[r²SCAN+rVV10] Ba2Pd4Bi3As (P-4m2, No. 115): mean Bader charge (Ba) = 1.29 e, mean Bader charge (Pd) = -0.54 e, mean Bader charge (Bi) = 0.01 e, mean Bader charge (As) = -0.43 e